Simulation summary

compound; space group; case; functional; remark; result
PSb₂Sc₆; P6̄2m, #189; -; OFR2; -; near-Fermi-level density of states (DOS, window half-width ≈ 0.4 eV) 1.119 states/eV per atom
Hf₂S₄Te₂Zr; P3̄m1, #164; neutral vacant tellurium site (Va_Te), 36-atom cell; r2SCAN+D3(BJ)-ATM; -; near-Fermi-level density of states (DOS, window half-width ≈ 0.4 eV) 0.276 states/eV per atom
CHf₂N; R3m, #160; neutral vacant nitrogen site (Va_N), 28-atom cell; hybrid DFT (HSE06); -; near-Fermi-level density of states (DOS, window half-width ≈ 0.4 eV) 0.307 states/eV per atom
Mn3Pd4Zn; I4/mmm; In substituting for Zn, 1 in 4; DFT-PBEsol; -; "near-Fermi-level density of states (DOS, window half-width ≈ 0.4 eV) 0.387 states/eV per atom; spin polarization near the Fermi level 4.05 %; cell spin magnetic moment 0.467 μB; maximum local spin moment 3.905 μB"
Ag₅AuY₆; P2/m, #10; substitutional zinc impurity at the gold site (Zn_Au), 1 in 4; HISS; -; near-Fermi-level density of states (DOS, window half-width ≈ 0.4 eV) 0.523 states/eV per atom
Au₃Ba₂SnZn₄; C222, #21; -; r2SCAN+rVV10; -; near-Fermi-level density of states (DOS, window half-width ≈ 0.4 eV) 0.471 states/eV per atom
As₄CaCu₈; I4/m, #87; -; DFT (LDA); -; near-Fermi-level density of states (DOS, window half-width ≈ 0.4 eV) 0.304 states/eV per atom
ZrTaIr2Si2; P21/m; Mo substituting for Ta, 1 in 4; DFT (r2SCAN); -; near-Fermi-level density of states (DOS, window half-width ≈ 0.4 eV) 0.439 states/eV per atom
As₃GeIr₄La₂; P4̄m2, #115; neutral arsenic self-interstitial (Asᵢ), 30-atom cell; r2SCAN+SOC; -; near-Fermi-level density of states (DOS, window half-width ≈ 0.4 eV) 0.473 states/eV per atom
ScZrIrAg; F-43m; neutral Ag-on-Zr antisite, 32-atom cell; hybrid DFT (HSE06); -; near-Fermi-level density of states (DOS, window half-width ≈ 0.4 eV) 0.535 states/eV per atom
C₂CuGaHf₄; P6̄m2, #187; substitutional zinc impurity at the copper site (Zn_Cu), 1 in 4; hybrid DFT (HSE06); -; near-Fermi-level density of states (DOS, window half-width ≈ 0.4 eV) 0.380 states/eV per atom
Al₃Ru₄Ti; I4/mmm, #139; neutral vacant aluminum site (Va_Al) (site 1 of 2), 32-atom cell; hybrid DFT (HSE06); -; near-Fermi-level density of states (DOS, window half-width ≈ 0.4 eV) 0.616 states/eV per atom
CrIr3; Pm-3m; Al substituting for Cr, 1 in 8; HSEsol; -; "near-Fermi-level density of states (DOS, window half-width ≈ 0.4 eV) 0.513 states/eV per atom; spin polarization near the Fermi level 34.18 %; cell spin magnetic moment 9.345 μB; maximum local spin moment 2.887 μB"
Au₅Y₃; P6̄2m, #189; -; OFR2; -; near-Fermi-level density of states (DOS, window half-width ≈ 0.4 eV) 0.604 states/eV per atom
ordered Mo₃Sb₀.₅As₀.₅; Pm3̄, #200; -; DFT (LDA); -; near-Fermi-level density of states (DOS, window half-width ≈ 0.4 eV) 0.676 states/eV per atom
Zr4PtSi; P4/mcc; neutral Pt interstitial, 24-atom cell; r2SCAN+rVV10+SOC; -; near-Fermi-level density of states (DOS, window half-width ≈ 0.4 eV) 0.826 states/eV per atom
CV₃Zr₃; Fd3̄m, #227; substitutional molybdenum impurity at the vanadium site (Mo_V) (site 1 of 2), 1 in 12; DFT (LDA); -; near-Fermi-level density of states (DOS, window half-width ≈ 0.4 eV) 1.178 states/eV per atom
Rh₃Ti; Pm3̄m, #221; substitutional lead impurity at the titanium site (Pb_Ti), 1 in 8; hybrid DFT (HSE06); -; near-Fermi-level density of states (DOS, window half-width ≈ 0.4 eV) 0.562 states/eV per atom
CGaLu; P2₁/m, #11; -; optB88-vdW; -; near-Fermi-level density of states (DOS, window half-width ≈ 0.4 eV) 0.128 states/eV per atom
ordered SnS₁.₅Se₀.₂₅Te₀.₂₅; P3m1, #156; neutral vacant sulfur site (Va_S) (site 5 of 6), 36-atom cell; rVV10; -; near-Fermi-level density of states (DOS, window half-width ≈ 0.4 eV) 0.207 states/eV per atom
A15 Nb₃Si; Pm3̄n, #223; -; r2SCAN+D3(BJ); -; near-Fermi-level density of states (DOS, window half-width ≈ 0.4 eV) 1.014 states/eV per atom
1T-VS2; P-3m1; -; DFT (r2SCAN); -; "near-Fermi-level density of states (DOS, window half-width ≈ 0.4 eV) 0.549 states/eV per atom; spin polarization near the Fermi level 67.78 %; maximum local spin moment 1.084 μB"
Co₉MnV₂; P4/mmm, #123; substitutional iron impurity at the cobalt site (Fe_Co) (site 1 of 4), 11.1% Fe; rMGGAC; doubtful; "near-Fermi-level density of states (DOS, window half-width ≈ 0.4 eV) 0.806 states/eV per atom; spin polarization near the Fermi level -63.74 %; cell spin magnetic moment 14.04 μB; maximum local spin moment 3.501 μB"
Al₇Au; Fm3̄m, #225; -; optB88-vdW; doubtful; near-Fermi-level density of states (DOS, window half-width ≈ 0.4 eV) 0.368 states/eV per atom
TiMoSi; Pnma; -; DFT (LDA); -; near-Fermi-level density of states (DOS, window half-width ≈ 0.4 eV) 0.535 states/eV per atom
Al₃Ba₃Ga₂; P6₃/mmc, #194; substitutional lanthanum impurity at the barium site (La_Ba) (14-fold site), 1 in 12; hybrid DFT (HSE06); -; near-Fermi-level density of states (DOS, window half-width ≈ 0.4 eV) 0.329 states/eV per atom
AuBa₄Rh₂Zn; P6̄m2, #187; neutral vacant zinc site (Va_Zn), 32-atom cell; DFT (r2SCAN); -; near-Fermi-level density of states (DOS, window half-width ≈ 0.4 eV) 0.698 states/eV per atom
BNi₂Pd; Cmcm, #63; substitutional carbon impurity at the boron site (C_B), 1 in 6; DFT (r2SCAN); -; near-Fermi-level density of states (DOS, window half-width ≈ 0.4 eV) 0.644 states/eV per atom
IrRuSnTi; I4̄m2, #119; substitutional aluminum impurity at the tin site (Al_Sn), 1 in 8; hybrid DFT (HSE06); -; near-Fermi-level density of states (DOS, window half-width ≈ 0.4 eV) 0.217 states/eV per atom
GeInZr₄; P4/mcc, #124; neutral vacant germanium site (Va_Ge), 24-atom cell; hybrid DFT (HSE06); -; near-Fermi-level density of states (DOS, window half-width ≈ 0.4 eV) 0.705 states/eV per atom
Sc₅SiTe₅; P1̄, #2; neutral scandium-on-tellurium antisite defect (Sc_Te) (site 1 of 3), 33-atom cell; hybrid DFT (HSE06); -; near-Fermi-level density of states (DOS, window half-width ≈ 0.4 eV) 0.376 states/eV per atom
Ba₄O₁₀Ru₃; Cmce, #64; substitutional nitrogen impurity at the oxygen site (N_O) (site 1 of 4), 1 in 20; r2SCAN+D3(BJ); -; "near-Fermi-level density of states (DOS, window half-width ≈ 0.4 eV) 0.327 states/eV per atom; spin polarization near the Fermi level -47.88 %; cell spin magnetic moment 4.998 μB; maximum local spin moment 0.828 μB"